With LC-ωPBE-D3(BJ)/SMD//B3LYP-D4, we obtain for the reaction in water in which HO₂⁻ retains its O–O bond while cleaving the Si–N bond of a Si(CH₃)₂(NH₂)-NHSiH₃ cluster used to model SiCN (3 further explicit waters, etchant at 1 mol/L, associative path) (remark: this method missed its lab check; ωB97M-V's Si-N barriers are far below those from measured etch rates) a Gibbs energy of activation at 25 °C taken as the largest increase from the reactants or any preceding minimum of 80.6 kJ mol⁻¹ and a log10(k_Eyring/s⁻¹) per bond at 25 °C with 1 mol/L etchant of -1.3.
Calculations on an ordered monolayer of the alcohol C8H18O (R-OH → RO* + ½ H2, R = octyl) on pristine (110) facet of Mo (3.58 molecules per nm², 1 per cell) with BEEF-vdW on rev-vdW-DF2 geometries (remark: this kind of calculation missed its lab check; such changes were mostly too negative) yield a coating-induced work function change of -1.57 eV.
Calculations on rutile GeO₂:Nb (P42/mnm) with Nb_Ge on 6.25% of Ge sites, 2.2×10²¹ cm⁻³ (periodic array of neutral dopants, at the undoped r2SCAN lattice, no spin-orbit coupling) with HSE06 on r2SCAN geometries (remark: not checked against measurements; one dopant per cell can't show mixed charge states) yield a number of mobile carriers per dopant in the bands of the host of 0.00.
With HSE06 on r2SCAN geometries, we obtain for an O atom (bonded to 1 Ga and 3 Zn; 2.86 Å from the defect) at an O vacancy (charge 0; the missing O was bonded to 1 Ga and 2 Zn; nearest metals Zn at 1.6 Å, Zn at 1.6 Å, Ga at 1.6 Å, Zn at 3.3 Å and Zn at 3.4 Å) in amorphous GaZnO_x (Ga/Zn = 1/2) (remark: such values missed their lab check; a learned potential made the glass) a ¹⁷O quadrupole coupling C_Q (eQV_zz/h) of -3.06 MHz.
With HISS, we obtain for interstitial Cl in amorphous In-Zn-O with an In/Zn atomic ratio of 1/2 (Fermi level at the conduction band minimum, against ½Cl2) (remark: a learned potential made the glass; not checked against measurements) a SD of E_form over sites (charge state -1) of 0.34 eV.
Calculations on the recoil ejection of GaCl from the surface of amorphous InGaZnO₄ loaded with 6.0 nm⁻² HCl, starting from the bare surface (kick along the outward normal to the group GaCl as a whole with ligands that it shared with its neighbours, which has 4 Ga-O and 1 Cl-Zn bonds to the surface and whose Ga lies 3.52 Å below the highest atom, 1.16 nm² cell at 0 K, one trajectory after a recoil of 14.28 eV, the departing fragment being the kicked atoms with any ligands that hung on them, less any that have broken away) with r2SCAN molecular dynamics (remark: may be off, as the trajectory didn't conserve energy well; a learned potential made the glass) yield a Δz_frag at t = 10.3 fs of 0.52 angstrom, a Δz_frag at t = 20.8 fs of 1.01 angstrom, a Δz_frag at t = 32.8 fs of 1.50 angstrom, a Δz_frag at t = 47.8 fs of 2.03 angstrom, a Δz_frag at t = 64.3 fs of 2.51 angstrom and a Δz_frag at t = 83.8 fs of 3.02 angstrom.
With r²SCAN, we obtain for a Ga atom (bonded to 4 O; 3.12 Å from the defect) at an O vacancy (charge 0; the missing O was bonded to 1 Ga and 2 Zn; nearest metals Ga at 1.5 Å, Zn at 1.5 Å, Zn at 1.8 Å, Ga at 3.1 Å and Zn at 3.2 Å) in amorphous GaZnO_x (Ga/Zn = 1/5) (remark: not checked against measurements; a learned potential made the glass; with the core hole its sign may differ) an initial-state ΔBE(Ga 1s) vs. the Ga mean in the defect-free film of 0.22 eV and an initial-state contribution to the Ga 1s binding energy shift, referenced to the same atom with no defect present of 0.12 eV.
Calculations on a C atom (in C4H12HfN2; bonded to 3 H and N; C-N 1.44 Å) of the adsorbed product of the step Hf(NMe2)3* → Hf(NMe2)2* + NMe2* (earlier: Hf(NMe2)4 dissociates at its bond to NMe2) on bare TiN (100) substrate (coverage 0.86 per nm²) with r2SCAN+rVV10 (remark: the program warned about the relaxation's electronic state; the product may have lower forms) yield a smallest bonded C–H distance of 1.09 angstrom, a largest bond length d(C–H) of 1.10 angstrom and a z − z(top heavy atom of the adsorbate-free surface) of 3.7 angstrom.
With TASK, we obtain for an O vacancy near the a-HfO₂/monolayer-WSe₂ interface (6.3 Å into the amorphous HfO2 from interface 1, at a site bonded to 3 Hf) (remark: one site in one model; one charge is only metastable; the same calculation in HSE06 missed its lab check) a CTL (+1/0) referenced to the VBM of single-layer WSe₂ of 2.26 eV.
With DD-PBE0 on HSE06 geometries, we obtain for Cu on Zn's site next to Li on Zn's site in wurtzite ZnO (P63mc) (charge 0, spin 1, about Cs symmetry, nucleus: Zn with 4 O at 1.95 to 2.04 Å, 3.23 Å from the atom with the most spin, mean of 2 alike) (remark: the isotropic part lacks core polarization) an a_iso(⁶⁷Zn) of -3.45 MHz and an axial hyperfine parameter b(⁶⁷Zn) (where A∥ = a + 2b) of -0.50 MHz.
Calculations on Ca on Y's site in rhombohedral YOF (R-3m) with DD-RSH-CAM yield a nearest-neighbour Ca–F distance, charge state +2 of 2.20 angstrom, a Ca displacement from the ideal lattice site, charge state +2 of 0.46 angstrom, a nearest-neighbour Ca–O distance, charge state +1 of 2.23 angstrom, a Ca displacement from the ideal lattice site, charge state +1 of 0.37 angstrom, a nearest-neighbour Ca–O distance, charge state -1 of 2.37 angstrom and a Ca displacement from the ideal lattice site, charge state -1 of 0.05 angstrom.
With GGA-PBEsol, we obtain for a 3-atom Co cluster on bare AlN(10-10) (unreacted with the surface) (remark: the same calculation in r2SCAN+rVV10 missed its lab check) a heaped or upright minus flat-lying energy difference of 1.64 eV.
With HSE06-D3(BJ)//r2SCAN+rVV10, we obtain for the reaction O-H* + SiCl4 → O-SiCl3* + HCl (first ligand exchange) on hydroxylated m-HfO₂(1̄11) surface with 2.3 nm⁻² terminal OH, 2.3 nm⁻² bridging OH and 2.3 nm⁻² H₂O (1.31 nm² cell) a calculated band gap of the thin slab before the reaction step (surface states included) of 5.84 eV, an energy of the slab's highest occupied state with respect to vacuum prior to reaction of -7.30 eV and a slab ε_LUMO referenced to the vacuum level (before reaction) of -1.46 eV.
With r²SCAN, we obtain for vacancy-mediated migration of nickel in Al (Fm3̄m) (on Al's site, paired with a vacancy of Al) a m_Ni at the TS of 0 μB, a transition-state relaxation volume of -6.5 Å3 and a shortest Ni-Al interatomic distance at the saddle point of 2.33 angstrom.
With HSE, we obtain for a platinum atom occupying an aluminum lattice site in sapphire (Al₂O₃) (charge -1, spin 1, about C3 symmetry, nucleus: Pt with 6 O at 2.09 to 2.22 Å, part of the defect and with the most spin) (remark: transition-metal guests' couplings missed their lab check; much of the isotropic part may be the PAW potential's error; the orbital term is left out, and may be large) an isotropic hyperfine interaction a_iso with platinum-195 of -1427 MHz.
With ωB97M-V/C-PCM//B3LYP-D4, we obtain for the aqueous oxidation of the Ge-H bond of GeH3-H by H2O2 with HF (3 further explicit waters, etchant at 1 mol/L, its parts already together, one-step oxidation) (remark: this method missed its lab check) a free energy of the pre-reaction complex with respect to the isolated reactants at 25 °C of 35.7 kJ mol⁻¹ and a Gibbs free energy change from the separated reactants to the product complex at 25 °C of -342.7 kJ mol⁻¹.
With r²SCAN, we obtain for cleavage along the (100) plane of CoSi (P2₁3) (B20 structure, cut between atomic planes 1.28 Å apart, with Co and Si outermost on both sides) (remark: not checked against measurements; r2SCAN probably overstates the clean faces' magnetism) a relaxed W_sep (1×1 cell, total for the two surfaces) of 4.05 J/m2, an unrelaxed work of separation (both surfaces combined) of 4.33 J/m2, a critical cleavage stress σ_c for rigid separation of 35.1 GPa, a displacement jump at peak traction of 0.49 angstrom and an ideal work of separation per severed bond (no relaxation) of 0.37 eV.
Calculations on OH* on CsCl-structured RuSi(110), Ru/Si-terminated, precovered with 14.4 Si nm⁻² (0.97 nm² cell) with rev-vdW-DF2 (remark: the surface itself rearranges; an adsorbed state may be short-lived) yield a shortest adsorbate-to-substrate O–Si bond distance of 1.67 angstrom and an O-H bond length of the adsorbed species of 0.97 angstrom.
With HSE06 on r2SCAN geometries, we obtain for an O atom (neighbours Ga at 1.82 Å (which has 4 O), In at 2.11 Å (5 O), In at 2.12 Å (6 O); 2.75 Å from the defect) at an O vacancy (charge +2; the missing O was bonded to 1 In and 2 Ga; nearest metals In at 2.2 Å, Ga at 2.4 Å, Ga at 3.2 Å, In at 3.7 Å and Ga at 3.8 Å) in amorphous oxide with a metal composition of In:Ga:Zn = 3:2:1 (remark: such values missed their lab check; a learned potential made the glass; the sign means little, as η is near 1) a ¹⁷O quadrupole coupling C_Q (eQV_zz/h) of -3.53 MHz and a quadrupolar asymmetry of 0.97.
With RPBE on r2SCAN geometries, we obtain for vacancy-mediated migration of zirconium in W (Pm3̄n) (on W's site, paired with a vacancy of W) (remark: the same calculation in r2SCAN missed its lab check on differences between solutes) a Q with thermal equilibrium vacancies of 6.39 eV and an activation energy for diffusion with a frozen-in vacancy concentration of 2.92 eV.
With rev-vdW-DF2 on r2SCAN+rVV10 geometries, we obtain for the reaction Si-O + HF → Si-F + H-O of one molecule with one Si-O bond in CaMgSi₂O₆ glass (at one 1.65 Å bond picked as typical, with the attacked Si bonded to 4 O, and the leaving O to 2 Si at an angle of 121° to the bond) (remark: barely checked against measurements; a learned potential made the glass; other bonds change too; probably about 0.2 eV too low, to judge by coupled cluster on molecules; the search is unsure in glasses with a metal) a transition state energy E_TS (referenced to the free gas and pristine glass) of 1.15 eV.
Calculations on a Ga atom (bonded to 4 O; to 5 O without the defect; 3.70 Å from the defect) at interstitial H (charge +1; as a hydroxyl; nearest metals Ga at 2.4 Å, Ga at 2.5 Å, Zn at 2.5 Å, Ga at 2.6 Å and Ga at 3.4 Å) in amorphous GaZnO_x (Ga/Zn = 2/1) with r²SCAN (remark: such values missed their lab check; a learned potential made the glass; includes a lasting rearrangement of the glass) yield a nuclear quadrupole coupling constant C_Q of ⁷¹Ga of 19.5 MHz and a quadrupolar asymmetry of 0.32.
With r2SCAN + one-dimensional multiphonon theory with HSE06 coupling, we obtain for a complex of a carbon atom occupying an oxygen lattice site and a vacant oxygen site in α-quartz SiO₂ (net spin 1 μB at charge +1 and 2 μB at charge 0) (remark: the spin is unsure; a lower electronic state was found; the carrier changes its orbital on the way; one vibration describes it poorly; such values missed their lab check badly, and real capture can be far faster) a direct multiphonon hole capture cross-section at 300 K, charge state 0 of 3.7e-18 cm².
With ωB97M-V/SMD//B3LYP-D4, we obtain for the cleavage of the Si–O bond by aqueous OH⁻ in the Si(OH)F₂-OSiH₃ cluster model of SiO₂ (6 further explicit waters, etchant at 1 mol/L, associative path) (remark: this method missed its lab check) a contribution of the gas-phase electronic energy to Δ‡G at T = 25 °C of 23.0 kJ mol⁻¹, a solvation contribution to the Gibbs free energy of activation (implicit solvent, 25 °C) of 45.0 kJ mol⁻¹, a ΔZPE‡ at 25 °C of -5.6 kJ mol⁻¹, a ΔH‡_thermal (25 °C, excl. ZPE) of -3.1 kJ mol⁻¹ and an entropy term (-TΔS) of the free energy barrier at 25 °C of 5.8 kJ mol⁻¹.
Calculations on the O atom (of those within 4 Å) whose 1s level changes most at an O vacancy (charge 0) in amorphous oxide with a metal composition of In:Ga:Zn = 1:3:6 with LAK on r2SCAN geometries (remark: such values missed their lab check; a learned potential made the glass; some sites may ionize in a larger cell; some sites include a lasting rearrangement of the glass) yield an absolute value of C_Q(¹⁷O), averaged over the 9 sites with 1 Ga + 3 Zn coordination of 2.79 MHz, a mean magnitude of the nuclear quadrupole coupling constant C_Q of ¹⁷O over the 5 sites bonded to 1 In, 1 Ga and 2 Zn of 2.48 MHz and an absolute value of C_Q(¹⁷O), averaged over the 3 sites with 1 In + 3 Zn coordination of 3.20 MHz.
Calculations on WO₂(OH)–OWO₂OH + H2O (aqueous W–O cleavage, WO₃ cluster model) (1 further explicit water, in pure water, hydrolysis) with ωB97M-V/SMD//B3LYP-D4 (remark: this method missed its lab check; the metal has fewer neighbors than in many solids, so may react far more easily than its film; the metal may hold too few waters; ωB97M-V's barriers on metals are below measured ones; forms with a further bridge, which can be much lower, were left out) yield a Gibbs energy of activation at 25 °C taken as the largest increase from the reactants or any preceding minimum of 34.2 kJ mol⁻¹ and a log10 of the Eyring rate constant per bond (s⁻¹) in pure water at 25 °C of 6.8.
With RPBE, we obtain for a N adatom on Os(0001) (remark: the same calculation in r2SCAN+rVV10 missed its lab check on barriers) a hopping barrier along the easiest diffusion direction of 0.930 eV.
Calculations on AlEt3 adsorbed on fluorinated anatase TiO2(101), with 5.2 terminal F and 5.2 bridging F per nm² (coverage 0.86 per nm², reacted: split into AlC2H5 (on F) and C4H10 (unbound), 2 Al-C bonds opened and 1 C-C bond formed) with r2SCAN+rVV10 (remark: not checked against measurements; electrons probably enter the slab's conduction band, so it's sensitive to the cell and method; counts from the monomer, though the vapour can be largely dimers; other products may be lower) yield an adsorption energy with surface reaction, referenced to the gas-phase molecule (exothermic negative) of -4.30 eV.
Calculations on a Rh adatom on Pd(111) with transition-state theory on PBEsol (remark: the same calculation in r2SCAN+rVV10 missed its lab check on barriers; only a scale, as the barrier is under 3 kT) yield a jump rate per path along the easiest diffusion direction at 250 °C of 2.6e+11 s⁻¹ and a jump rate per path along the easiest diffusion direction at 400 °C of 4.2e+11 s⁻¹.
With r²SCAN, we obtain for an O atom (bonded to 2 Ga and 1 Zn; 2.67 Å from the defect) at an O vacancy holding one H (charge +1; as H on metal; the missing O was bonded to 3 Ga; nearest metals Ga at 1.6 Å, Ga at 1.9 Å, Ga at 2.3 Å, Ga at 3.2 Å and Ga at 3.6 Å) in amorphous GaZnO_x (Ga/Zn = 5/1) (remark: such values missed their lab check; a learned potential made the glass; includes a lasting rearrangement of the glass) a ¹⁷O quadrupole coupling C_Q (eQV_zz/h) of 5.27 MHz and a quadrupolar asymmetry of 0.68.
Calculations on the adsorbed product of the step Co(C5H5)(CO)* → Co(C5H5)* + CO* (earlier: CoCp(CO)2 dissociates at its bond to CO) on pristine copper (111) substrate (coverage 1.14 per nm²) with r2SCAN on r2SCAN+rVV10 geometries (remark: may be in another magnetic state; the product may have lower forms) yield a work function after adsorption of 4.55 eV.
Calculations on gaseous BH(NH2) (name: amidohydridoboron) with binary-encounter-Bethe (BEB) theory on G0W0 levels//ωB97X-D3(BJ) (remark: not checked against measurements) yield a peak position of the electron-impact ionization cross section of 70 eV.